Simulation summary

Within revPBE, a sheet of HfSn2Se6 is found to have a calculated E$_{gap}$ of 0.40 eV.

Within LAK, Ta$_{3}$WN$_{4}$ (tantalum tungsten nitride) (space group No. 44) (ε$_{biax}$ = +2% in the (010) plane, all other strains zero) is found to have a calculated E$_{gap}$ of 0.00 eV.